Formula; Case; Method; Remark; Hf 4f7/2 binding energy (referenced to the vacuum level of the adsorbate-free surface, calibrated to one measured line) [eV]
amorphous HfO2 with 6.7 F per nm²; "surface Hf atom (bonded to 5 O and F, and to O of the adsorbate; 3.4 Å below the adsorbate-free surface's top heavy atom) beside intact adsorbed MoO2Cl2, coverage 0.84 per nm²"; PBEsol ΔSCF on r2SCAN+rVV10 geometries; "its lab check passed, but had no case like this; one small patch, and a learned potential made the glass; the surface is metastable, as it has a lower form; its calibration, in a metal, may not carry over; at best metastable, as a reacted form is lower; less sure for a transition metal in a compound"; 22.01